First-principles data

[GGA-PBE] NbAs (niobium arsenide) (I4₁md), (100) surface, 3.5 Å thick layer: surface energy = 1.68 J/m²
[GGA-PBE] C₃GePb₄(112̄0) surface (P3m1), 3.9 Å thick layer: surface energy = 0.51 J/m²
[EAM (force field)] Cu₄Ni(101̄1) surface (R3̄m), 6.5 Å thick layer: surface energy = 2.35 J/m²
[GGA-PBEsol] N₅Nb₃V₂(010) surface (Amm2), 14.3 Å thick layer: surface energy = 3.41 J/m²
[SevenNet-0 (machine-learned potential)] monoclinic NaOH (P21/m), (010) surface, 6.8 Å film (remark: doubtful): surface energy = 0.35 J/m²
[PET-OMat-S (machine-learned potential)] sudburyite (PdSb) (P63/mmc), (10-10) surface, 10.5 Å film: surface energy = 0.55 J/m²
[MACE-MPA-0+D3(BJ) (machine-learned potential)] InSe (indium monoselenide) (Pnnm), (001) surface, 6.2 Å thick layer: surface energy = 0.65 J/m²
[LAK] Ga2AlN3 (Immm), (010) surface, 8.3 Å film (remark: doubtful: it includes the strain energy of another functional's geometry): surface energy = 1.02 J/m²
[GGA-PBEsol] NaFeAs (P4/nmm), (100) surface, 5.8 Å film (remark: doubtful): surface energy = 1.07 J/m²
[GGA-PBEsol] C₂NbTa(112̄0) surface (R3̄m), 7.9 Å thick layer: surface energy = 3.59 J/m²
[GGA-PBE] alpha-cadmium sulphate(100) surface, 13.0 Å thick layer (remark: doubtful: it includes the strain energy of another functional's geometry): surface energy = 0.30 J/m²
[revPBE] ferroelectric orthorhombic hafnia(100) surface, 10.5 Å thick layer (remark: doubtful: it includes the strain energy of another functional's geometry): surface energy = 0.99 J/m²
[GGA-PBE] rhombohedral Sb (R-3m), (11-20) surface, 6.6 Å film: surface energy = 0.39 J/m²
[rev-vdW-DF2] L10 PdPt(110) surface, 5.8 Å thick layer (remark: doubtful: it includes the strain energy of another functional's geometry): surface energy = 2.11 J/m²
[GGA-PBE] δ′-niobium mononitride(101̄0) surface (P6₃/mmc), 5.1 Å thick layer: surface energy = 2.17 J/m²
[r²SCAN] Ru₂Si₂Y(100) surface (I4/mmm), 4.1 Å thick layer (remark: doubtful: it includes the strain energy of another functional's geometry): surface energy = 2.37 J/m²
[vdW-DF] alpha-cristobalite germania(001) surface, 12.6 Å thick layer (remark: doubtful: it includes the strain energy of another functional's geometry): surface energy = 1.36 J/m²
[r²SCAN] Cu₂Sb₂Sr(100) surface (P4/nmm), 9.0 Å thick layer (remark: doubtful: it includes the strain energy of another functional's geometry): surface energy = 0.63 J/m²
[GGA-PBE] orthorhombic cesium lead tribromide(010) surface, 6.8 Å thick layer (remark: doubtful: it includes the strain energy of another functional's geometry): surface energy = 0.15 J/m²
[GGA-PBEsol] bcc gold(110) surface, 9.2 Å thick layer: surface energy = 1.02 J/m²; vs measured: Au (Fm-3m): mean surface energy = 1.41 J/m² (near melting point)
[r²SCAN] LaLuO₆Y₂(112̄0) surface (P3m1), 3.7 Å thick layer (remark: doubtful: it includes the strain energy of another functional's geometry): surface energy = 1.20 J/m²
[PET-OMAD-S (machine-learned potential)] cubic K2SiF6 (Fm-3m), (110) surface, 11.4 Å film: surface energy = 0.17 J/m²
[r²SCAN] zabuyelite (Li2CO3) (C2/c), (001) surface, 5.6 Å film (remark: doubtful: it includes the strain energy of another functional's geometry): surface energy = 0.26 J/m²
[GGA-PBE] NiCuZn2 (P4/mmm), (110) surface, 3.8 Å film: surface energy = 1.31 J/m²